{"compound": "(101) surface of α-cristobalite SiO₂ with a single-silanol density of 4.9 nm⁻²", "system": "C atom (in C12H16HfN; bonded to H, 2 C and Hf; one of 8 alike) of the adsorbed product of the step O-Hf(MeCp)2(OMe)* + NH3 → O-Hf(MeCp)2(NH2)* + MeOH (earlier: Hf(MeCp)2Me(OMe) binds at O-H and loses Me as CH4), at a coverage of 0.61/nm²", "method": "r2SCAN on r2SCAN+rVV10 geometries", "remark": "the product may have lower forms", "C Bader charge (ground state) [e]": -0.12, "Bader charge on C in the core-hole state, including the charge of the hole [e]": -1.28, "core-hole-induced increase in the adsorbate's Bader electron count (overestimates CT)": 0.10, "range of initial-state C 1s core-level shifts among like atoms (max − min) [eV]": 0.43}
{"compound": "bare Ru(0001)", "system": "C atom (in C8H20N2Si; bonded to 3 H and C; C-C 1.52 Å; one of 3 alike) of reacted SiH2(NHtBu)2 (split into C8H21N2Si (on Ru) and H (on Ru)), coverage 0.63 per nm²", "method": "r2SCAN on r2SCAN+rVV10 geometries", "remark": "other products may be lower", "C Bader charge (ground state) [e]": -0.04, "Bader charge on C in the core-hole state, including the charge of the hole [e]": -1.12, "core-hole-induced increase in the adsorbate's Bader electron count (overestimates CT)": 0.46, "range of initial-state C 1s core-level shifts among like atoms (max − min) [eV]": 0.28}
{"compound": "fluorinated monoclinic HfO₂(1̄11) surface (18.3 F/nm²)", "system": "C atom (bonded to 2 O and C) of intact adsorbed acetic acid, at a coverage of 0.76/nm²", "method": "r2SCAN on r2SCAN+rVV10 geometries", "remark": "the surface is metastable, as it has a lower form; a bond of the surface opens; less sure, as electrons probably drifted into a level that the hole pulls down", "Bader charge on C in the core-hole state, including the charge of the hole [e]": 0.51, "core-hole-induced increase in the adsorbate's Bader electron count (overestimates CT)": 0.15}
{"compound": "TiN(111), with a full layer of O in the places of the next N, and H on one O in three", "system": "C atom (in C6H19N2Si, which has no bond to the surface; bonded to 3 H and N; C-N 1.49 Å; one of 3 alike) of reacted SiMe2(NMe2)2 (turned into C6H19N2Si (with H from the slab, with no bond to the surface)), coverage 1.08 per nm²", "method": "r2SCAN on r2SCAN+rVV10 geometries", "remark": "an idealized termination; other products may be lower; the hole is probably overscreened in this small cell; a charge-transfer final state, so the main line may lie higher", "Bader charge on C in the core-hole state, including the charge of the hole [e]": -0.84, "core-hole-induced increase in the adsorbate's Bader electron count (overestimates CT)": 0.61}
{"compound": "Mo(110) with half a monolayer of O adsorbed at three-fold hollows in a (2×1) pattern", "system": "C atom (bonded to 3 H and C; one of 2 alike) of intact adsorbed ZnEt2, at a coverage of 0.89/nm²", "method": "r2SCAN on r2SCAN+rVV10 geometries", "remark": "at best metastable, as a reacted form is lower", "C Bader charge (ground state) [e]": 0.06, "Bader charge on C in the core-hole state, including the charge of the hole [e]": -1.09, "core-hole-induced increase in the adsorbate's Bader electron count (overestimates CT)": 0.43, "range of initial-state C 1s core-level shifts among like atoms (max − min) [eV]": 0.25}
{"compound": "4H-SiC", "system": "vacancy-vacancy pair (V_C–V_C), 4H polytype, charge -2, on the C site with 4 Si at 1.89 Å, atom: C with 4 Si at 1.84 to 1.89 Å, 3.2 Å from the defect", "method": "r²SCAN", "remark": "the vacancy's electrons may be shared out unevenly", "net Bader charge on C in the ground state [e]": -2.78, "change in C Bader charge relative to the perfect crystal [e]": -0.05}
{"compound": "Ir(111), with a quarter layer of O in fcc hollows (2×2)", "system": "C atom (bonded to 3 H and Si; one of 3 alike) of intact adsorbed SiMe3Cl, coverage 0.98 per nm²", "method": "r2SCAN on r2SCAN+rVV10 geometries", "remark": "at best metastable, as a reacted form is lower; the hole is probably overscreened in this small cell", "Bader charge on C in the core-hole state, including the charge of the hole [e]": -1.42, "core-hole-induced increase in the adsorbate's Bader electron count (overestimates CT)": 0.25}
{"compound": "Co(0001) (clean surface)", "system": "C atom (bonded to 3 H and C; one of 2 alike) of intact adsorbed acetylacetone (enol), at a coverage of 1.19/nm²", "method": "r2SCAN on r2SCAN+rVV10 geometries", "C Bader charge (ground state) [e]": -0.01, "Bader charge on C in the core-hole state, including the charge of the hole [e]": -1.12, "core-hole-induced increase in the adsorbate's Bader electron count (overestimates CT)": 0.62, "range of initial-state C 1s core-level shifts among like atoms (max − min) [eV]": 0.19}
{"compound": "hydroxylated α-Al₂O₃ (0001) facet with bridge-bonded OH at a surface concentration of 15.3/nm²", "system": "C atom (in a molecule with no bond to the surface; bonded to 3 H and C) of intact adsorbed acetic acid, at a coverage of 0.73/nm²", "method": "r2SCAN on r2SCAN+rVV10 geometries", "C Bader charge (ground state) [e]": -0.01, "Bader charge on C in the core-hole state, including the charge of the hole [e]": -1.10, "core-hole-induced increase in the adsorbate's Bader electron count (overestimates CT)": 0.07}